Calculated properties

With rev-vdW-DF2//r2SCAN+rVV10, we obtain for the removal of one surface atom as GeBr(g) on Ge(111):H, one H on each top Ge atom, after substituting Br for 2.4 H per nm² (1.25 nm² cell) (remark: not checked against measurements; an upper bound) a removal energy at the easiest site found, with any ligands taken from the surface of 4.18 eV.